Computed values

compound; system; theory; remark; electric quadrupole coupling constant C_Q of the O-17 nucleus [MHz]
amorphous InGaZnO4 of low density (4.75 g/cm³); "O atom (bonded to 2 In and 1 Ga; 3.85 Å from the defect) at an O vacancy (charge +2; the missing O was bonded to 2 In and 1 Zn; nearest metals In at 2.5 Å, Zn at 2.6 Å, In at 2.7 Å, Ga at 3.3 Å and Ga at 3.6 Å)"; HSE06 on r²SCAN geometries; "such values missed their lab check; a learned potential made the glass; the structure isn't a minimum in HSE06; includes a lasting rearrangement of the glass"; 4.25